Computed values

HSE06+D3(BJ) run on triclinic C20H17ClN2O4 [P1, No. 1], pressure: 1.5 GPa (remark: doubtful) finished: directionally averaged hole effective mass (harmonic mean) = 2.685 m₀
r2SCAN+D3(BJ) run on orthorhombic C6H6O7 [P212121, No. 19], pressure: 1 GPa (remark: doubtful) finished: directionally averaged hole effective mass (harmonic mean) = 7.657 m₀
r2SCAN meta-GGA run on Al2SiO5 [Cmcm], on the lattice of Al2TiO5 finished: directionally averaged hole effective mass (harmonic mean) = 1.901 m₀
HSE06 hybrid DFT run on trigonal Cl6CsIrNi [P312, No. 149] (remark: doubtful) finished: directionally averaged hole effective mass (harmonic mean) = 3.006 m₀
GLLB-SC run on monoclinic Be3Pb3S2Se4 [Cm, No. 8], uniaxial strain ∥ [010]: -1.5% finished: directionally averaged hole effective mass (harmonic mean) = 0.657 m₀
PBEsol+SOC run on rhombohedral GdHO [R-3m, No. 166], (0001)-plane biaxial strain: +1.5% finished: directionally averaged hole effective mass (harmonic mean) = 0.778 m₀, max. atomic spin moment m_s = 6.735 μB, magnitude of the largest atomic orbital magnetic moment = 0.019 μB
EV93 run on monoclinic O8P2RbTa [C2/m, No. 12], uniaxial strain ∥ [001]: +0.5% (remark: doubtful) finished: directionally averaged hole effective mass (harmonic mean) = 3.805 m₀
r2SCAN+D3(BJ)-ATM run on triclinic C14H4Se12 [P-1, No. 2] finished: directionally averaged hole effective mass (harmonic mean) = 1.340 m₀